DFT results

| crystal | theory | remark | minimum energy thermochemically required for the reaction at 0 K [eV] |
|---|---|---|---|
| electron-induced heterolytic cleavage InCl₃ → InCl₂⁺ + Cl⁻ in the gas phase | PBE0-D3(BJ)//ωB97X-D3(BJ) | not checked against measurements | 8.21 |